First-principles data

RPBE at r2SCAN's lattice run on ferroelectric orthorhombic hafnium oxide, C incorporated on the O sublattice next to Ta incorporated on the Hf sublattice, defect charge -1, O site with CN = 4, C1 point symmetry finished: C–Ta bond length at the defect = 1.940 angstrom